Simulation summary

## ordered Sc0.125Ga0.125Al0.75N (Pm)
GGA-PBEsol results
CBM effective mass: 0.30 m_0

## CoAg (R-3m), at 3 GPa
GGA-PBE results
net spin moment: 0.86 Bohr magnetons per atom

## CGeSi4 (Imm2)
GGA-PBEsol results
average volume per atom: 16.7 A^3/atom

## HfVRe (Imma), +2% uniaxial strain along [100]
GGA-PBE results
density of states within about 0.2 eV of the Fermi energy: 0.517 states/eV per atom

## Nb2CN (Imm2), (010) plane strained biaxially by -1.5%
r²SCAN results
density of states within about 0.2 eV of the Fermi energy: 0.501 states/eV per atom
mean Fermi speed: 3.549 10⁵ m/s
E(ε) − E(0): 11.65 meV atom⁻¹
average in-plane normal stress (+ tensile, − compressive): -11.00 GPa

## GaBP2 (P-4m2)
SevenNet-l3i5 (machine-learned potential) results
heat of formation: -0.28 eV atom⁻¹

## YVO2Se2 (P-4m2)
PBE+rVV10L+U results
remark: doubtful: it relaxed to a cell whose proportions differ from the given one's by over 8%
average volume per atom: 19.6 A^3/atom

## ordered SnS1.25Se0.75 (Cm), (001) plane strained biaxially by -2.4%
GGA-PBEsol results
remark: doubtful: the gap is so narrow that the bands may be inverted
CBM effective mass: 0.27 m_0